Ti on Zr's site in a stack of monoclinic ZrO2(010) between TiN(001) electrodes, 2.0 Å from the electrode's outer plane at interface 1, at a site bonded to 1 N + 6 O, 9.2×10¹³ per cm² by r2SCAN meta-GGA (remark: one site in one model; not checked against measurements) => formation energy at the electrode's Fermi level (against hcp Ti and hcp Zr) 1.37 eV
V_O in the a-SiO<sub>2</sub>/Ru(0001) stack (two Ru(0001) electrodes, O excess of 1.1 nm⁻²), 1.8 Å from the electrode's outer plane at interface 2, at a site bonded to 2 Ru + 1 Si, 10.5×10¹³ per cm² by GGA-PBEsol (remark: one site in one model; not checked against measurements) => E^f at E<sub>F</sub> of the metal electrode, vs. O<sub>2</sub> molecules 4.01 eV, O scavenging energy with the electrode interior taking up this site's O interstitially (negative = energy gain) 4.94 eV, energy to move O from this site to the nearer interface (negative if favorable) 0.92 eV
O substituting for N in a TiN(111)/monoclinic HfO<sub>2</sub>(001)/TiN(111) stack, 3.5 Å inside the electrode from interface 1, at a site bonded to 6 Ti, 6.3×10¹³ per cm² by LAK (remark: one site in one model; not checked against measurements) => E^f at E<sub>F</sub> of the metal electrode, vs. O<sub>2</sub> and N<sub>2</sub> molecules -1.73 eV
interstitial H in a stack of amorphous Ta<sub>2</sub>O<sub>5</sub> between TiN(001) electrodes with 5.2 extra O per nm², 10.4 Å from the electrode's outer plane at interface 2, in the amorphous Ta2O5, 8.6×10¹³ per cm² by r2SCAN meta-GGA (remark: one site in one model; includes a wider rearrangement of the stack; only one void was searched; not checked against measurements) => E^f at E<sub>F</sub> of the metal electrode, vs. H<sub>2</sub> molecules -0.11 eV
Al-for-Hf substitution in a monoclinic HfO<sub>2</sub>(010) stack with W(110) electrodes on both sides, 10.5 Å from the electrode's outer plane at interface 1, in the monoclinic HfO2, at a site bonded to 7 O, 9.4×10¹³ per cm² by HSE06 hybrid DFT (remark: one site in one model; a hybrid's energy for a metal is a doubtful reference; not checked against measurements) => E<sub>form</sub> at the electrode's E<sub>F</sub>, chemical potentials from fcc Al and hcp Hf 2.30 eV
Mo vacancy in a stack of amorphous Al2O3 between Mo(110) electrodes, 4.4 Å inside the electrode from interface 1, at a site bonded to 14 Mo, 8.9×10¹³ per cm² by r2SCAN meta-GGA (remark: one site in one model; not checked against measurements) => formation energy at the electrode's Fermi level (against bcc Mo) 3.17 eV
an O vacancy in a stack of monoclinic HfO2(010) between Mo(110) electrodes, 1.6 Å from the electrode's outer plane at interface 1, at a site bonded to 2 Hf + 2 Mo, 9.4×10¹³ per cm² by LAK (remark: one site in one model; not checked against measurements) => E^f at E<sub>F</sub> of the metal electrode, vs. O<sub>2</sub> molecules 4.64 eV, O scavenging energy with the electrode interior taking up this site's O interstitially (negative = energy gain) 4.03 eV, energy to move O from this site to the nearer interface (negative if favorable) 0.00 eV
oxygen vacancy in a stack of a-Al<sub>2</sub>O<sub>3</sub> between two TaN(001) electrodes, 1.9 Å from the electrode's outer plane at interface 1, at a site bonded to 2 Al + 1 Ta, 8.0×10¹³ per cm² by LAK (remark: one site in one model; includes a wider rearrangement of the stack; not checked against measurements) => E^f at E<sub>F</sub> of the metal electrode, vs. O<sub>2</sub> molecules 5.97 eV, energy to move O from this site to the nearer interface (negative if favorable) 0.57 eV
substitutional O on the C site in the Ti<sub>3</sub>AlC(001)/m-HfO<sub>2</sub>(001)/Ti<sub>3</sub>AlC(001) metal–insulator–metal stack, 2.1 Å inside the electrode from interface 1, at a site bonded to 6 Ti, 7.5×10¹³ per cm² by HSE06 hybrid DFT (remark: one site in one model; run without spin; not checked against measurements) => formation energy at the electrode's Fermi level (against O2 molecules and graphite) -2.82 eV
silicon substituted for molybdenum in a stack of amorphous SiO<sub>2</sub> sandwiched between Mo(110) electrodes with 1.8 extra oxygen atoms per square nanometer, in the electrode's outer plane at interface 1, at a site bonded to 6 Mo + 2 O, 8.9×10¹³ per cm² by HSE06 hybrid DFT (remark: one site in one model; includes another atom's leaving its site; includes a wider rearrangement of the stack; a hybrid's energy for a metal is a doubtful reference; not checked against measurements) => formation energy at the electrode's Fermi level (against Si and bcc Mo) -1.66 eV
La on Hf's site in a stack of orthorhombic Hf0.5Zr0.5O2 between W(001) electrodes, 2.4 Å from the electrode's outer plane at interface 1, at a site bonded to 6 O, 7.5×10¹³ per cm² by HSE06 hybrid DFT (remark: one site in one model; includes another atom's leaving its site; a hybrid's energy for a metal is a doubtful reference; not checked against measurements) => formation energy for an electron chemical potential equal to the electrode Fermi level, using double-hcp La and hcp Hf as elemental references -0.65 eV
F replacing O in amorphous HfO<sub>2</sub> between platinum (111) electrodes, 2.7 Å from the electrode's outer plane at interface 1, at a site bonded to 2 Hf + 1 Pt, 9.9×10¹³ per cm² by GGA-PBEsol (remark: one site in one model; not checked against measurements) => E^f at E<sub>F</sub> of the metal electrode, vs. F<sub>2</sub> and O<sub>2</sub> molecules -0.70 eV
O-site vacancy in a stack of orthorhombic Hf<sub>0.5</sub>Zr<sub>0.5</sub>O<sub>2</sub> between two TiN(111) contacts with O added at an areal density of 5.6 nm⁻², 6.3 Å from the electrode's outer plane at interface 1, in the orthorhombic Hf0.5Zr0.5O2, at a site bonded to 2 Hf + 2 Zr, 6.3×10¹³ per cm² by r2SCAN meta-GGA (remark: one site in one model; not checked against measurements) => E^f at E<sub>F</sub> of the metal electrode, vs. O<sub>2</sub> molecules 6.17 eV, O scavenging energy with the electrode interior taking up this site's O interstitially (negative = energy gain) 7.30 eV, scavenging energy for moving this site's O into an existing N vacancy in the electrode (negative = favourable) 1.23 eV, energy to move O from this site to the nearer interface (negative if favorable) 1.54 eV
F interstitial in a metal–insulator–metal stack of amorphous Al<sub>2</sub>O<sub>3</sub> with Ru(0001) electrodes, 2.2 Å from the electrode's outer plane at interface 1, 10.5×10¹³ per cm² by GGA-PBEsol (remark: one site in one model; not checked against measurements) => E^f at E<sub>F</sub> of the metal electrode, vs. F<sub>2</sub> molecules -3.39 eV
interstitial H in a stack of amorphous Al<sub>2</sub>O<sub>3</sub> between TiN(001) electrodes with 5.2 extra O per nm², 8.4 Å from the electrode's outer plane at interface 1, in the amorphous Al2O3, 8.6×10¹³ per cm² by HSE06 hybrid DFT (remark: one site in one model; a lone defect's would differ; only one void was searched; not checked against measurements) => E^f at E<sub>F</sub> of the metal electrode, vs. H<sub>2</sub> molecules -0.26 eV